DFT results

TaTi (space group P-6m2) (3 + 3 superlattice) was studied in vdW-DF-C09, where its D(E) averaged from about 0.4 eV below to about 0.4 eV above E$_{F}$ equals 1.347 states/eV per atom.